Calculated properties

compound, space group, system, functional, result
TaOI₂, C2/m, at 600 K, r2SCAN+rVV10, median group velocity vg of the heat carriers in the direction of maximum thermal conductivity 5.0 km s⁻¹; median relaxation time of heat-carrying phonons along the highest-κ direction 3.5 ps
VO(PO4), P4/n, at 600 K, r2SCAN+rVV10, "median velocity of phonons carrying heat along the worst-conducting direction 2.0 km s⁻¹; median τph (heat carriers, lowest-κ direction) 3.5 ps"
In₂Sr₃P₄, Pnnm, at 600 K, r2SCAN+rVV10, "median velocity of phonons carrying heat along the worst-conducting direction 1.6 km s⁻¹; median τph (heat carriers, lowest-κ direction) 7.4 ps"
MoTeS, R3m, at 600 K, r2SCAN+rVV10, median group velocity vg of the heat carriers in the direction of maximum thermal conductivity 2.2 km s⁻¹; median relaxation time of heat-carrying phonons along the highest-κ direction 16 ps
CdI2-type MgI2, P-3m1, at 300 K, r2SCAN+rVV10, median group velocity vg of the heat carriers in the direction of maximum thermal conductivity 1.4 km s⁻¹; median relaxation time of heat-carrying phonons along the highest-κ direction 9.5 ps
magnesium thioaluminate, R-3m, at 600 K, r2SCAN+rVV10, median group velocity vg of the heat carriers in the direction of maximum thermal conductivity 2.8 km s⁻¹; median relaxation time of heat-carrying phonons along the highest-κ direction 5.7 ps
AuAsSe, Pca2₁, at 300 K, r2SCAN+rVV10, "median velocity of phonons carrying heat along the worst-conducting direction 0.91 km s⁻¹; median τph (heat carriers, lowest-κ direction) 80 ps"
MnNaP, P4/nmm, at 300 K, DFT-r2SCAN, "median velocity of phonons carrying heat along the worst-conducting direction 1.9 km s⁻¹; median τph (heat carriers, lowest-κ direction) 12 ps"
Bi₂GdO₄Br, P4/mmm, at 300 K, DFT-r2SCAN, "median velocity of phonons carrying heat along the worst-conducting direction 1.2 km s⁻¹; median τph (heat carriers, lowest-κ direction) 49 ps"
CrAgTeO₆, Cc, at 600 K, DFT-r2SCAN, median group velocity vg of the heat carriers in the direction of maximum thermal conductivity 2.1 km s⁻¹; median relaxation time of heat-carrying phonons along the highest-κ direction 4.1 ps
MgGa2Te4, I-42m, at 300 K, r2SCAN+rVV10, "median velocity of phonons carrying heat along the worst-conducting direction 1.3 km s⁻¹; median τph (heat carriers, lowest-κ direction) 53 ps"
GaInSeS, P-3m1, at 600 K, r2SCAN+rVV10, median group velocity vg of the heat carriers in the direction of maximum thermal conductivity 1.6 km s⁻¹; median relaxation time of heat-carrying phonons along the highest-κ direction 15 ps
ZnCaSrP₂, Cmc2₁, at 600 K, DFT-r2SCAN, "median velocity of phonons carrying heat along the worst-conducting direction 1.8 km s⁻¹; median τph (heat carriers, lowest-κ direction) 5.3 ps"
laitakarite (Bi₄Se₃), -, at 300 K, r2SCAN+rVV10, "median velocity of phonons carrying heat along the worst-conducting direction 0.84 km s⁻¹; median τph (heat carriers, lowest-κ direction) 27 ps"
NiBa₂Te₄O₁₀Cl₂, P-1, at 600 K, r2SCAN+U, "median velocity of phonons carrying heat along the worst-conducting direction 1.3 km s⁻¹; median τph (heat carriers, lowest-κ direction) 5.8 ps"
Pd₃Mn₂O₈, C2/m, at 600 K, r2SCAN+U, "median velocity of phonons carrying heat along the worst-conducting direction 2.8 km s⁻¹; median τph (heat carriers, lowest-κ direction) 12 ps"